Task: estimate the GGA-PBEsol result for TaNi6Al (P4/mmm).
Answer: electronic DOS in a window of about ±0.2 eV centered on the Fermi energy 0.172 states/eV per atom, polycrystalline shear modulus in the Voigt-Reuss-Hill approximation 117.2 GPa, E_VRH 299.2 GPa, elastic stiffness constant C11 337.9 GPa, elastic stiffness constant C12 166.2 GPa and elastic stiffness constant C13 170.2 GPa

Q: What does DFT-LDA give for Zr4Cu (I4/mmm)?
A: The electronic DOS in a window of about ±0.2 eV centered on the Fermi energy is 0.889 states/eV per atom.

Task: estimate the r2SCAN meta-GGA result for MnNiO2 (Cmmm) (pressurized to 4 GPa).
Answer: electronic DOS in a window of about ±0.2 eV centered on the Fermi energy 0.411 states/eV per atom, DOS spin polarization near EF 29.23 % and maximum local spin moment 4.288 μ_B

Task: estimate the DFT-LDA result for IrGe (P213).
Answer: electronic DOS in a window of about ±0.2 eV centered on the Fermi energy 0.169 states/eV per atom

Q: What does r2SCAN+rVV10 give for Nb6InSn (Pm-3) (-1% [001] uniaxial strain)?
A: The electronic DOS in a window of about ±0.2 eV centered on the Fermi energy is 1.397 states/eV per atom, the strain energy is 0.503 meV/atom and the σ (uniaxial, tension positive) is -1.304 GPa.

Task: estimate the HSE06 hybrid DFT result for V4CN (C2/m) (with the lattice vectors of Ta4CN).
Answer: electronic DOS in a window of about ±0.2 eV centered on the Fermi energy 0.546 states/eV per atom

Q: What does DFT-LDA give for PdNiTe4 (P2/m) (+2.25% shear strain between [001] and [010])?
A: The electronic DOS in a window of about ±0.2 eV centered on the Fermi energy is 0.456 states/eV per atom, the strain energy is 1.697 meV/atom and the shear stress σs is 1.062 GPa.

Task: estimate the HSE06 hybrid DFT result for CuO (P3m1).
Answer: electronic DOS in a window of about ±0.2 eV centered on the Fermi energy 0.771 states/eV per atom

Q: What does r2SCAN meta-GGA give for MgZn2Ge3 (Cmmm)?
A: The electronic DOS in a window of about ±0.2 eV centered on the Fermi energy is 0.347 states/eV per atom.

Q: What does HSE06 hybrid DFT give for Sr2AuCu (Amm2)?
A: The electronic DOS in a window of about ±0.2 eV centered on the Fermi energy is 0.450 states/eV per atom and the Fermi velocity averaged over the Fermi surface is 5.932 10⁵ m/s.

Q: What does HSE06 hybrid DFT give for NiAuAl2 (R3m)?
A: The electronic DOS in a window of about ±0.2 eV centered on the Fermi energy is 0.303 states/eV per atom and the Fermi velocity averaged over the Fermi surface is 7.461 10⁵ m/s.

Q: What does LAK give for CdCuTeF (P4/nmm)?
A: The electronic DOS in a window of about ±0.2 eV centered on the Fermi energy is 0.225 states/eV per atom.